Computed values

surface-fluorinated monoclinic HfO₂(001) bearing 7.6 bridging fluorine atoms per square nanometer, O atom (bonded to C) of intact adsorbed CO, adsorbed at a surface density of 0.95 × 10¹⁴ per cm² by PBEsol ΔSCF on r2SCAN+rVV10 geometries (remark: its lab check passed, but had no case like this; one of several forms of this termination; the surface is metastable, as it has a lower form; less sure, as electrons probably drifted into a level that the hole pulls down) → binding energy Eb of the oxygen 1s level with respect to the vacuum level of the surface without adsorbates (calibrated to one measured line) 541.38 eV, O 1s BE shift from the substrate signal 4.87 eV
α-cristobalite SiO2(101) with 4.9 single silanols per nm², O atom (in ClCrO2; bonded to Cr; accepting an H bond from O; one of 2 alike) of the adsorbed product of the step O-H* + CrO2Cl2 → O-CrO2Cl* + HCl, coverage 0.61 per nm² by r2SCAN ΔSCF on r2SCAN+rVV10 geometries (remark: its lab check passed, but had no case like this; the product may have lower forms; less sure, as electrons probably drifted into a level that the hole pulls down) → binding energy Eb of the oxygen 1s level with respect to the vacuum level of the surface without adsorbates (calibrated to one measured line) 537.80 eV, O 1s BE shift from the substrate signal -0.18 eV, final-state (screening) contribution to the O 1s binding energy shift from the substrate line -1.78 eV